Computed values

* 4H-SiC(0001), with one OH on each top Si atom, reaction O-H* + HfCl4 → O-HfCl3* + HCl (first ligand exchange), 0.98 nm² cell: r2SCAN+rVV10 (remark: on the hexagonally stacked one of this polytype's two terraces) zero-point correction to the activation barrier (from the adsorbed state) -0.09 eV, zero-point correction to the transition-state energy (relative to the separated reactants) -0.07 eV, zero-point correction to the adsorption energy before reaction 0.03 eV, zero-point correction to the reaction energy (from the separated reactants to the separated products) -0.12 eV
* Cu [Fm-3m], solute element Pb at the (100)-oriented free surface, unreconstructed vicinal (9 -1 1) surface, steps along [011], terrace width 11.4 Å, one Pb atom per 7.6 Å of step length: RPBE on rescaled PBEsol geometries (remark: not checked against measurements) binding energy to the step (from its best terrace site to its best step site, positive if it gathers at steps) 0.07 eV, change in the step energy per length (on moving the Pb from the terrace to the step) -9 meV/Å, log10 of the ratio of its best step site's occupancy to its best terrace site's (dilute Boltzmann estimate at 25 °C) 1.2, log10 of the ratio of its best step site's occupancy to its best terrace site's (dilute Boltzmann estimate at 200 °C) 0.8, log10 of the ratio of its best step site's occupancy to its best terrace site's (dilute Boltzmann estimate at 400 °C) 0.5
* amorphous 5:1:6 indium-gallium-zinc oxide, O atom (bonded to 3 In and 1 Zn; 3.69 Å from the defect) at an O vacancy (charge 0; the missing O was bonded to 2 In, 1 Ga and 1 Zn; nearest metals Ga at 1.6 Å, In at 1.8 Å, Zn at 2.3 Å, In at 2.7 Å and In at 3.5 Å): DFT-r2SCAN (remark: such values missed their lab check; a learned potential made the glass) quadrupole coupling C_Q of ¹⁷O 2.41 MHz, field-gradient asymmetry η 0.72
* AlRu [Pm-3m], Li diffusion by exchange with a vacancy, substituting for Ru, as a complex with a vacant Ru site: DFT-r2SCAN (remark: not checked against measurements; an upper bound; activation energies built on it missed their lab check) migration barrier (in all three dimensions) 2.29 eV, top of the highest hop in which the guest moves (above the lowest guest-vacancy pair) 1.13 eV
* an O vacancy near the interface of amorphous SiO2 on amorphous InGaZnO4, 5.6 Å into the amorphous SiO2 from interface 2, at a site bonded to 2 Si: HISS (remark: one site in one model; not converged with the cell's size; the same calculation in HSE06 missed its lab check) effective correlation energy U (charge +1) -3.57 eV
* GaN (10-10) (clean, 1 Sc in nearest like top-layer site not bonded to reaction site), reaction NH3(g) → NH2* + H* (dissociative adsorption; NH2 goes to the Ga atom and H to the N atom) at two bonded surface atoms (bare Ga and bare N), 1.32 nm² simulation cell: HSE06-D3(BJ)//r2SCAN+rVV10 (remark: r2SCAN+rVV10 missed its lab check on barriers) transition-state energy (relative to the separated reactants) -0.68 eV, reverse barrier 2.19 eV
* bare Ru(0001), C atom (in C12H13Ru; bonded to H and 2 C, and to 2 Ru of the surface; one of 2 alike) of reacted (benzene)(1,3-cyclohexadiene)ruthenium (split into C12H13Ru (on Ru) and H (on Ru)), coverage 0.99 per nm²: RPBE ΔSCF on r2SCAN+rVV10 geometries (remark: not checked against measurements; other products may be lower) core-level C 1s binding-energy shift (relative to C bonded to H, 2 C and Ru in gaseous Ru(C6H6)(chd), 1.41, 1.42 and 2.24 Å from its heavy neighbours, after adding the adsorbate-free surface's work function) -0.61 eV
* BaGe2Rh2 [I4/mmm], r2SCAN lattice parameters and atomic positions: DFT-HSE06 mean Fermi velocity 7.49 ×10⁵ m/s
* the gas-phase dissociative ionization e⁻ + InH3(PH3) → InH3⁺ (as loosely held pieces) + PH3 + 2 e⁻: ωB97M-V//ωB97X-D3(BJ) (remark: not checked against measurements) thermochemical threshold energy at 0 K 10.01 eV
* CCHCHCHC_ads on platinum (111): RPBE//rev-vdW-DF2 (remark: the same calculation in rev-vdW-DF2 missed its lab check) formation energy (against CH4(g) and H2(g)) 6.59 eV
* Zn0.67Mg0.33O constrained to the flat-layered hexagonal structure and containing 4.17% Na on a cation basis plus compensating V_O on 2.08% of the O sublattice, σ = 0, single SQS configuration, Zn30Mg16Na2O47: r2SCAN+rVV10 mean Bader charge of Zn 1.29 e, mean Bader charge of Mg 1.74 e, mean Bader charge of Na 0.85 e, mean Bader charge of O -1.45 e
* single H2 molecule in an interstitial position in amorphous 1:5 In-Ga oxide, EF = EC, H2 gas reference: DFT-r2SCAN (remark: a learned potential made the glass; not checked against measurements) standard deviation over sites beside voids of the formation energy (charge 0, where H2 stays whole) 0.07 eV
* transition state in the aqueous oxidation of the Ge-Ge bond of Ge(GeH3)(SiH3)(OH)-GeH3 (a cluster model of SiGe) by peracetic acid, 3 further explicit waters, etchant at 1 mol/L, one-step oxidation; at this point: 3 Ge-O bonds form, Ge-Ge breaks and O-O breaks: ωB97M-V/SMD//B3LYP-D4 (remark: probably too high, as this functional overestimates saddles with a long O-O bond) Ge-Ge Wiberg bond order (bond to the leaving group) 0.68, intrinsic atomic orbital charge on the central Ge 0.47 e, intrinsic atomic orbital charge on the leaving Ge 0.34 e, Ge-O Wiberg bond order (forming bond) 0.27
* amorphous InGaZnO4 (cooled at 3 K/ps), O atom (bonded to 2 In, 1 Ga and 1 Zn; 3.47 Å from the defect) at interstitial H (charge +1; as a hydroxyl; nearest metals Zn at 2.5 Å, Zn at 2.6 Å, In at 2.7 Å, Zn at 2.9 Å and Zn at 3.0 Å): HSE06 on r2SCAN geometries (remark: such values missed their lab check; a learned potential made the glass) quadrupole coupling C_Q of ¹⁷O -2.37 MHz
* Co [P6_3/mmc], (11-24) slab, off-cut from (0001), not reconstructed: LDA on rescaled PBEsol geometries (remark: not checked against measurements) work function 4.7 eV; vs experiment: Co (phase not stated): work function 5 eV (typical literature value)
* CoSi [P213], randomly placed interstitial C atoms, 6.2 per 100 lattice sites, atoms at rest, averaged over directions: LDA + Kubo-Greenwood on PBEsol geometries (remark: not checked against measurements; unreliable and perhaps mostly an artifact, as the method gives even the perfect crystal a sizable resistivity; the host has few or slow carriers, so it may be off severalfold; the interstitials may not be on their most stable site; another site could change it twofold or more; a cell changed shape, which a film might not allow; not fully relaxed) residual resistivity 364 μΩ cm, residual resistivity per defect concentration 58 μΩ cm per % of sites
* wurtzite OZn [P6_3mc], N incorporated on the O sublattice, charge +1, spin 1, about C1 symmetry, nucleus: O with 4 Zn at 1.92 to 2.00 Å, 3.18 Å from the atom with the most spin: PBEsol on HSE06 geometries (remark: this charge is never the stable one) isotropic ¹⁷O hyperfine coupling a -2.43 MHz, axial ¹⁷O hyperfine coupling b (A∥ = a + 2b) -4.47 MHz, quadrupole coupling eQVzz/h of ¹⁷O -0.66 MHz, net spin on the atom (in its Voronoi cell) 0.054 electrons
* amorphous In-Ga-Zn oxide (In:Ga:Zn = 2:1:2), O atom (of a hydroxyl; neighbours Zn at 1.91 Å (which has 4 O), Zn at 2.03 Å (4 O), In at 2.28 Å (6 O); H at 1.017 Å; 1.02 Å from the defect) at interstitial H (charge -1; as a hydroxyl; nearest metals Zn at 2.4 Å, In at 2.5 Å, Zn at 2.7 Å, Zn at 2.7 Å and In at 2.9 Å): LAK on r2SCAN geometries (remark: such values missed their lab check; a learned potential made the glass; metals trap two of the electrons, and in HSE06 such forms are almost never as stable as charge +1; includes a lasting rearrangement of the glass) quadrupole coupling C_Q of ¹⁷O -4.69 MHz, field-gradient asymmetry η 0.77
* step in which adsorbed MoO2Br2 and adsorbed SiH3 react to give adsorbed MoO2Br and adsorbed SiH3Br on Si-terminated tetragonal MoSi2(112): RPBE//rev-vdW-DF2 activation barrier from the separately adsorbed reactants 1.08 eV
* methyl-terminated amorphous SiO2 with residual OH (2.8 Si-CH3 and 1.4 OH per nm²), a model of SiOCH, reaction O-H* + PH2(tBu) → O-PH2* + isobutane (PH2(tBu) = (tert-butyl)phosphine), 1.45 nm² periodic slab model: ωB97M-V//r2SCAN+rVV10 (remark: not checked against measurements; one patch of a glass that a learned potential made; the slab may have a lower form) reaction energy (from the separated reactants to the separated products) -0.39 eV
* RP Ca2TiO4, (001) film at -2% biaxial strain, space group Pbca, the ideal Ruddlesden-Popper cell's axes a ≤ b, single domain at 0 K and fixed strain: r2SCAN+rVV10 with PBEsol's Born charges and ε∞ (remark: this method missed its lab check) mean static permittivity 51.7, static permittivity normal to the film 19.2, static permittivity along a 68.0, static permittivity along b 68.0, static permittivity along c 19.2
* gas-phase dissociative ionization e⁻ + AlMe(NCO) → AlMe⁺ + NCO + 2 e⁻: r2SCAN-D4//ωB97X-D3(BJ) (remark: not checked against measurements) thermochemical threshold energy at 0 K 11.55 eV
* TS of the Al(CH2)(CH3)2 + H2 abstraction channel in the gas-phase reaction of H atoms with Al(CH3)3, along the doublet reaction coordinate: ωB97X-D3(BJ) magnitude of the imaginary frequency 1446 cm-1, total Hirshfeld charge on the first reactant's atoms 0.03 e, net spin population on the first reactant's atoms 0.56
* clean Si(001)-2×1, reaction AsH3(g) → AsH2* + H* (dissociative adsorption) at facing atoms of two dimer rows (bare Si and bare Si), 2.36 nm² cell: transition-state theory on HSE06-D3(BJ)//r2SCAN+rVV10 (remark: r2SCAN+rVV10 missed its lab check on barriers; a state with two lone dangling bonds may have a lower, spin-polarized form) log10 of the rate constant of crossing the barrier in s⁻¹ (from the adsorbed state, 400 °C) 11.6, log10 of the rate constant of crossing the barrier in s⁻¹ (from the adsorbed state, 600 °C) 11.8, log10 of the rate constant of crossing the barrier in s⁻¹ (from the adsorbed state, 800 °C) 12.0, log10 of the rate constant of crossing the barrier in s⁻¹ (from the adsorbed state, 1000 °C) 12.1